crystal	space group	system	method	volume [Å³ per atom]
C3Nb4Zr2	C2/m	-	PET-OMAD-S (machine-learned potential)	14.7
Ag2Nb	P6422	at 4.5 GPa	MACE-MPA-0 (machine-learned potential)	17.6